First-principles data

crystal	symmetry	system	functional	remark	result
PtZn8	I4/mmm, No. 139	at the lattice parameters of PtAu8	PET-OMAD-S (machine-learned potential)	-	elastic constant C11 20.57 GPa; elastic constant C12 33.57 GPa; elastic constant C13 29.66 GPa; elastic constant C33 46.58 GPa; elastic constant C44 -3.76 GPa
Pb4Si7C	P3m1, No. 156	-	PET-MAD-S 1.6 (machine-learned potential)	-	elastic constant C11 44.00 GPa; elastic constant C12 82.86 GPa; elastic constant C13 38.46 GPa; elastic constant C33 125.4 GPa; elastic constant C44 24.23 GPa
MoZrNbN2	R3m, No. 160	-	PET-OMat-S (machine-learned potential)	-	elastic constant C11 317.2 GPa; elastic constant C12 215.0 GPa; elastic constant C13 185.5 GPa; elastic constant C33 375.9 GPa; elastic constant C44 -951.2 GPa
Sr2RhCoSi2	P-4m2, No. 115	-	PET-OMat-S (machine-learned potential)	-	elastic constant C11 107.6 GPa; elastic constant C12 21.19 GPa; elastic constant C13 -1.26 GPa; elastic constant C33 -6.61 GPa; elastic constant C44 -10.92 GPa
TaCoNiPt	F-43m, No. 216	-	r²SCAN	doubtful: the cell is unstable against strain in DFT	elastic constant C11 194.3 GPa; elastic constant C12 296.9 GPa; elastic constant C44 128.2 GPa
Ni7Co	R-3m, No. 166	-	SevenNet-0 (machine-learned potential)	-	elastic constant C11 324.4 GPa; elastic constant C12 150.5 GPa; elastic constant C13 92.24 GPa; elastic constant C33 373.6 GPa; elastic constant C44 29.21 GPa
Na4SrCS	P-6m2, No. 187	-	MACE-MPA-0 (machine-learned potential)	doubtful: it relaxed to a cell whose proportions differ from the given one's by over 8%	elastic constant C11 42.12 GPa; elastic constant C12 41.17 GPa; elastic constant C13 22.26 GPa; elastic constant C33 26.78 GPa; elastic constant C44 -62.94 GPa
AgLi2LaBi2	P-3m1, No. 164	at the lattice parameters of NaLi2LaBi2	PBEsol	-	elastic constant C11 68.80 GPa; elastic constant C12 16.86 GPa; elastic constant C13 18.00 GPa; elastic constant C33 62.99 GPa; elastic constant C44 10.34 GPa
ErOH	F-43m, No. 216	-	PBEsol	doubtful: the cell is unstable against strain in DFT	elastic constant C11 147.6 GPa; elastic constant C12 63.78 GPa; elastic constant C44 -226.6 GPa
MgPt5Al4	P4/mmm, No. 123	-	SevenNet-0 (machine-learned potential)	-	elastic constant C11 156.4 GPa; elastic constant C12 156.8 GPa; elastic constant C13 178.6 GPa; elastic constant C33 208.9 GPa; elastic constant C44 25.82 GPa
ScAl6BN8	P3m1, No. 156	-	PET-OMat-S (machine-learned potential)	-	elastic constant C11 215.5 GPa; elastic constant C12 235.2 GPa; elastic constant C13 97.92 GPa; elastic constant C33 377.9 GPa; elastic constant C44 63.07 GPa
TiIr2Al	Fm-3m	-	PBEsol	doubtful: the cell is unstable against strain in DFT	elastic constant C11 12.66 GPa; elastic constant C12 361.1 GPa; elastic constant C44 114.2 GPa
CdMnSi	P4/nmm, No. 129	-	SevenNet-0 (machine-learned potential)	not the ground state; doubtful: it relaxed to a cell whose proportions differ from the given one's by over 8%	elastic constant C11 102.4 GPa; elastic constant C12 33.23 GPa; elastic constant C13 50.72 GPa; elastic constant C33 140.6 GPa; elastic constant C44 -72.48 GPa
FrRb2TaTe4	I-42m, No. 121	-	PET-MAD-S 1.6 (machine-learned potential)	-	elastic constant C11 25.28 GPa; elastic constant C12 4.83 GPa; elastic constant C13 3.82 GPa; elastic constant C33 23.69 GPa; elastic constant C44 -1.25 GPa
Pd3Ga2	P-3m1, No. 164	-	PET-MAD-S 1.6 (machine-learned potential)	-	elastic constant C11 177.7 GPa; elastic constant C12 120.6 GPa; elastic constant C13 91.70 GPa; elastic constant C33 207.1 GPa; elastic constant C44 11.93 GPa
Zr4FeAl2O	P-3m1, No. 164	-	SevenNet-l3i5 (machine-learned potential)	-	elastic constant C11 164.3 GPa; elastic constant C12 111.6 GPa; elastic constant C13 85.70 GPa; elastic constant C33 251.8 GPa; elastic constant C44 -82.23 GPa